{"compound": "N at the Σ3 (111)[1-10] symmetric tilt grain boundary in fcc Rh", "system": "one solute atom per 0.75 nm²", "method": "r²SCAN", "remark": "this method missed its lab check", "solute binding energy at the most stable site relative to an interstitial site in bulk Rh, negative if bound [eV]": 0.00}
{"compound": "H segregant at the N-terminated Rh(111)/TiN(111) coincidence interface", "system": "A = 1.00 nm² per solute, coincidence lattice of 16:13 surface meshes, azimuthal rotation 13.9°, TiN strained by -0.4% and -0.4%", "method": "GGA-PBEsol", "remark": "not checked against measurements; an idealized interface, with no sites tried inside the TiN", "solute binding energy at the most stable site relative to an interstitial site in bulk Rh, negative if bound [eV]": -0.02}